Simulation summary

[HSE06 on r2SCAN geometries] amorphous In-Zn oxide (In:Zn = 2:1), O atom (bonded to 3 In and 1 Zn; 2.69 Å from the defect) at interstitial H (charge -1; as H on metal; nearest metals Zn at 1.6 Å, Zn at 2.4 Å, In at 2.7 Å, In at 3.3 Å and In at 3.4 Å) (remark: such values missed their lab check; a learned potential made the glass; usually not the lowest form at this charge): C_Q (e²qQ/h) of ¹⁷O = -1.85 MHz
[r2SCAN with semicore states] Ga-Zn-O in the amorphous phase (Ga:Zn at. ratio 1:1), O atom (bonded to 1 Ga and 3 Zn at 1.83 to 2.31 Å), pristine, quenched model 3 (remark: such values missed their lab check; a learned potential made the glass): C_Q (e²qQ/h) of ¹⁷O = -3.70 MHz
[HSE06 on r2SCAN geometries] Ga-Zn-O in the amorphous phase (Ga:Zn at. ratio 5:1), O atom (bonded to 3 Ga; 3.23 Å from the defect) at interstitial H (charge -1; as a hydroxyl; nearest metals Ga at 2.5 Å, Zn at 2.6 Å, Ga at 2.7 Å, Zn at 2.8 Å and Ga at 3.0 Å) (remark: such values missed their lab check; a learned potential made the glass; metals trap two of the electrons): C_Q (e²qQ/h) of ¹⁷O = 5.32 MHz
[HSE06 on r2SCAN geometries] Ga-Zn-O in the amorphous phase (Ga:Zn at. ratio 1:5), O atom (bonded to 1 Ga and 3 Zn; 3.65 Å from the defect) at an O vacancy holding one H (charge +1; as H on metal; the missing O was bonded to 1 Ga and 2 Zn; nearest metals Ga at 1.7 Å, Zn at 1.9 Å, Zn at 2.1 Å, Ga at 3.2 Å and Zn at 3.2 Å) (remark: such values missed their lab check; a learned potential made the glass): C_Q (e²qQ/h) of ¹⁷O = 2.93 MHz
[r2SCAN with semicore states] Ga-Zn-O in the amorphous phase (Ga:Zn at. ratio 1:2), O atom (bonded to 1 Ga and 3 Zn at 1.90 to 2.30 Å) (the lower in coupling of 2 such), pristine, quenched model 5 (remark: such values missed their lab check; a learned potential made the glass): C_Q (e²qQ/h) of ¹⁷O = 2.39 MHz
[HSE06 on r2SCAN geometries] amorphous indium gallium zinc oxide with an atomic ratio of In:Ga:Zn = 1:4:1, O atom (bonded to 3 Ga; 2.69 Å from the defect) at interstitial H (charge +1; as a hydroxyl; nearest metals Ga at 2.4 Å, In at 2.7 Å, Ga at 3.0 Å, Zn at 3.1 Å and Ga at 3.4 Å) (remark: such values missed their lab check; a learned potential made the glass; the sign means little, as η is near 1): C_Q (e²qQ/h) of ¹⁷O = 6.07 MHz
[HSE06 on r2SCAN geometries] amorphous In-Ga-Zn oxide (In:Ga:Zn = 1:1:4), O atom (bonded to 4 Zn; 3.33 Å from the defect) at an O vacancy (charge 0; the missing O was bonded to 4 Zn; nearest metals Zn at 1.6 Å, Zn at 1.7 Å, Zn at 1.8 Å, Zn at 1.8 Å and Ga at 3.5 Å) (remark: such values missed their lab check; a learned potential made the glass): C_Q (e²qQ/h) of ¹⁷O = 1.81 MHz
[LAK on r2SCAN geometries] amorphous indium gallium zinc oxide with an atomic ratio of In:Ga:Zn = 4:1:1, O atom (bonded to 1 In, 1 Ga and 1 Zn; 2.71 Å from the defect) at an O vacancy holding one H (charge -1; as H on metal; the missing O was bonded to 2 In, 1 Ga and 1 Zn; nearest metals In at 1.7 Å, Ga at 1.8 Å, Zn at 2.3 Å, In at 2.5 Å and Zn at 3.8 Å) (remark: such values missed their lab check; a learned potential made the glass; metals trap two of the electrons, and in HSE06 such forms are almost never as stable as charge +1): C_Q (e²qQ/h) of ¹⁷O = 3.36 MHz
[LAK on r2SCAN geometries] amorphous In2O3, O atom (bonded to 3 In at 2.11 to 2.19 Å) (the lower in coupling of 2 such), defect-free, quenched sample 7 (remark: such values missed their lab check; a learned potential made the glass; the sign means little, as η is near 1): C_Q (e²qQ/h) of ¹⁷O = 1.85 MHz
[HSE06 on r2SCAN geometries] In-Zn-O in the amorphous phase (In:Zn at. ratio 1:2), O atom (bonded to 2 In and 2 Zn; 3.37 Å from the defect) at interstitial H (charge +1; as a hydroxyl; nearest metals In at 2.5 Å, In at 2.5 Å, In at 2.6 Å, In at 2.7 Å and In at 3.5 Å) (remark: such values missed their lab check; a learned potential made the glass; includes a lasting rearrangement of the glass; the sign means little, as η is near 1): C_Q (e²qQ/h) of ¹⁷O = -1.99 MHz
[r2SCAN meta-GGA] amorphous indium gallium zinc oxide with an atomic ratio of In:Ga:Zn = 4:2:3, O atom (bonded to 2 In, 1 Ga and 1 Zn; 3.16 Å from the defect) at an O vacancy (charge +2; the missing O was bonded to 2 In, 1 Ga and 1 Zn; nearest metals In at 2.1 Å, Zn at 2.3 Å, Ga at 2.5 Å, In at 2.7 Å and In at 3.4 Å) (remark: such values missed their lab check; a learned potential made the glass): C_Q (e²qQ/h) of ¹⁷O = 3.60 MHz, EFG asymmetry parameter η = 0.57
[r2SCAN meta-GGA] amorphous In-Ga oxide (In:Ga = 1:1), O atom (bonded to 1 In and 2 Ga; 3.49 Å from the defect) at an O vacancy (charge +2; the missing O was bonded to 1 In and 2 Ga; nearest metals In at 2.2 Å, Ga at 2.4 Å, Ga at 2.8 Å, In at 2.9 Å and In at 3.4 Å) (remark: such values missed their lab check; a learned potential made the glass; includes a lasting rearrangement of the glass): C_Q (e²qQ/h) of ¹⁷O = 4.94 MHz, EFG asymmetry parameter η = 0.35